Cr₅MnSi₂ [No. 115], neutral chromium-on-silicon antisite (Cr_Si), 32-atom cell, from the pure elements by hybrid DFT (HSE06) (remark: doubtful: it includes the strain energy of another functional's geometry) -> E_form 3.46 eV